| crystal | symmetry | theory | result |
|---|---|---|---|
| Rb6IBr2Cl3 | C2/m, #12 | r2SCAN+rVV10 | electron effective mass mn* (density of states) 0.40 m_0; CB effective density of states at room temperature 6.3e+18 cm^-3; gap to the next-higher conduction band 1.05 eV; hole mass 2.6 m_0; hole density-of-states effective mass 5.0 m_0; valence-band effective DOS at room temperature 2.8e+20 cm^-3 |
| AlPu3 | Pm-3m, #221 | r2SCAN | CIELAB lightness L* 81; CIELAB a* (+ red, − green) 1; b* -1; C* (CIELAB color) 1 |
| C14H28Cu2O20 | P-1 | r2SCAN+rVV10 | stiffness coefficient c45 -1.4 GPa; stiffness coefficient c46 2.7 GPa; stiffness coefficient c56 -2.6 GPa |
| Zn2PdMgBa | Imm2, #44 | r2SCAN | spectral reflectance R(λ) at 450 nm 61 %; spectral reflectance R(λ) at 550 nm 66 %; spectral reflectance R(λ) at 633 nm 68 %; spectral reflectance R(λ) at 650 nm 70 % |